Compound  Symmetry  System  Method  Remark  Result
trigonal Al2Ir3Mn  P-3m1, #164  gallium replacing aluminum, 1 out of 12  HSE  -  N(E) within ~0.4 eV of EF 0.203 states/eV per atom; spin polarization P close to the Fermi level 37.78 %; total spin moment ms of the cell 26.95 μB; max. atomic spin moment ms 4.138 μB
MoNiAl10  R-3  Pd substituting for Ni, 1 in 4  DFT-LDA  -  N(E) within ~0.4 eV of EF 0.500 states/eV per atom
ilmenite-type lithium niobate  R-3, #148  tin replacing lithium, 1 out of 8  PBEsol+DMFT  -  max. long-lived d moment (PM state) 0.659 μB; largest unscreened (instantaneous) d-shell local moment 1.470 μB
tetragonal LaOPZn  P4/nmm, #129  (100) surface plane, slab thickness = 8.0 Å  BEEF-vdW  -  CBM depth below vacuum 2.81 eV
rhombohedral strontium digermanide  R-3m, #166  neutral vacant germanium site (site 1 of 2), Ge-rich limit, 24-atom supercell  r²SCAN  doubtful  E_form 2.13 eV
tetragonal Nb8V  I4/mmm, #139  neutral vacant niobium site (8-fold site), supercell size: 27 atoms  HSE  -  N(E) within ~0.4 eV of EF 1.109 states/eV per atom
CaPdO3  P6322  -  DD-RSH-CAM  -  theoretical band gap 5.08 eV
tetragonal CaCu4Zn4  I4/m, #87  (101) surface plane, slab thickness = 15.1 Å  DFT-LDA  -  N(E) within ~0.2 eV of EF 0.407 states/eV per atom
tetragonal As2Mg4P2Pb  P4/mmm, #123  neutral interstitial lead, pure-element reservoirs, 36-atom supercell  r²SCAN+rVV10  doubtful: it includes the strain energy of another functional's geometry  E_form 2.36 eV
orthorhombic Al2Cu2Zn  Pmmn, #59  (100) surface plane, slab thickness = 6.1 Å  r²SCAN  -  E_surf 1.37 J/m²
In2AlAs3  P63mc  (10-10) surface, 7.3 Å film  HISS  -  theoretical band gap 1.91 eV
Cs2NaGaF6  R-3m  Hg substituting for Na, 1 in 4  HSE  -  theoretical maximum gap around the Fermi energy 3.239 eV; theoretical E_LUMO − E_HOMO 1.118 eV; total spin moment ms of the cell 1 μB; max. atomic spin moment ms 0.397 μB
tetragonal ordered Ta0.8Nb0.2Mo  P4/mmm, #123  (101) surface plane, slab thickness = 9.4 Å  r²SCAN  -  N(E) within ~0.2 eV of EF 0.823 states/eV per atom
NbW  -  (010) film, about 11 Å thick ({100} on the underlying cubic axes), with Re for the outermost W  r²SCAN  -  theoretical band gap 0.00 eV
cubic GaPd  P2_13, #198  (001) surface plane, slab thickness = 9.8 Å  HSE  -  theoretical band gap 0.00 eV
trigonal indium antimonide  P3m1, #156  sulfur replacing antimony, 1 out of 18  r²SCAN  -  length of lattice vector a 4.629 Å; c lattice constant 7.542 Å; average bond length at the dopant site (4 nearest neighbors) 2.709 Å; ΔV_atom/V_atom -0.584 %
L12 Pt3In  Pm-3m  Ta substituting for In, 1 in 8  HSE  -  N(E) within ~0.4 eV of EF 0.493 states/eV per atom
orthorhombic La3Sn2Zn2  Immm, #71  (010) surface plane, slab thickness = 9.0 Å  HSE  -  work function 3.16 eV
tetragonal Fe4NiPt4  I4/mmm, #139  (100) surface plane, slab thickness = 12.1 Å  HSE  -  total magnetic moment per atom 1.73 μ_B/atom
monoclinic HfO6V2  C2/m, #12  (110) surface plane, slab thickness = 6.5 Å  AM05  doubtful: it includes the strain energy of another functional's geometry  E_surf 0.57 J/m²
monoclinic tantalum triselenide  P2_1/m, #11  -  r²SCAN+rVV10  -  N(E) within ~0.4 eV of EF 0.172 states/eV per atom
CoNiZnGe  F-43m  -  r²SCAN+rVV10  -  cell volume per atom 11.7 Å^3/atom
tetragonal CaIn2Ir4Sn4  I-42m, #121  (001) surface plane, slab thickness = 14.5 Å  MGGAC  -  N(E) within ~0.2 eV of EF 0.439 states/eV per atom
monoclinic Al2FeLiO6  C2/m, #12  (010) surface plane, slab thickness = 8.4 Å  HISS  not the ground state  total magnetic moment per atom 0.30 μ_B/atom
Cs3PS3  R3m  -  r²SCAN  -  cell volume per atom 34.4 Å^3/atom
TiMo2Si2C5  R3m  neutral Mo vacancy (site 2 of 2), 40-atom cell, from the pure elements  r²SCAN  -  E_form 2.88 eV
CrB-type SrGe  Cmcm  Ba substituting for Sr, 1 in 16  HSE  -  energy of substitution 0.07 eV
monoclinic Ag2Au2Mg3  C2/m, #12  calcium replacing magnesium (next to 2 Ag, 6 Au and 6 Mg), 1 out of 12  DFT-LDA  -  N(E) within ~0.4 eV of EF 0.280 states/eV per atom
cubic Al2BaLaO6  Fm-3m, #225  neutral vacant lanthanum site, supercell size: 40 atoms  AM05  -  N(E) within ~0.4 eV of EF 0.750 states/eV per atom
hexagonal Al2Sc  P6_3/mmc, #194  (10-10) surface plane, slab thickness = 4.6 Å  GGA-PBEsol  -  N(E) within ~0.2 eV of EF 0.582 states/eV per atom
Mg3WN4  Pmn21  V substituting for W, 1 in 4  r²SCAN  -  energy of substitution 1.52 eV
tetragonal Al4FeRuTi2  P-4m2, #115  -  WC  -  theoretical band gap 0.33 eV